DFT results

crystal  case  functional  remark  ¹³C Fermi contact term a [MHz]  ¹³C anisotropic hyperfine parameter b (A∥ = a + 2b) [MHz]
sinoite (disilicon dinitride oxide)  defect pair of an O vacancy defect and a C dopant on a N site (Vac_O–C_N), charge +2, spin 1/2, about C1 symmetry, nucleus: C with 3 Si at 1.80 to 1.81 Å, part of the defect and with the most spin  r²SCAN on HSE06 geometries  in a test radical the isotropic part was over 25% off the all-electron value  110  67.4